We ran DFT (PBE) on Pb8S6SeTe (R-3m) (-1% uniaxial strain along [0001]) (remark: doubtful) and found that its hole mass (harmonic mean over directions) is 0.145 m_e. We ran DFT (PBEsol) on LiLaMo₂O₈ (I4̄) (at 8 GPa) and found that its change in volume is -9.042 %. We ran PBE+D3(BJ) on MoSTe (R3m) (at 2 GPa) and found that its lowest optical phonon at the zone centre (negative if imaginary) is 163.6 cm⁻¹. We ran revTPSS on Ga₂TeS (R3̄m) (under biaxial strain of -1% in the (101̄0) plane) and found that its density of states within about 0.2 eV of the Fermi level is 0.374 states/eV per atom and its mean Fermi velocity is 8.622 10⁵ m/s. When SrGa2TiO6 (R32) is calculated with LAK (remark: doubtful), the hole mass (harmonic mean over directions) is 2.075 m_e. We ran LDA (VWN) on AlCl3 (C2/m) (-0.75% biaxial strain in the (001) plane) and found that its calculated smallest direct gap is 4.956 eV. When NbWMo₂ (P2/m) is calculated with DFT-LDA, the volume is 15.7 Å³ per atom. We ran rVV10 on KGaSSe (P6̄m2) and found that its formation energy is -0.33 eV per atom.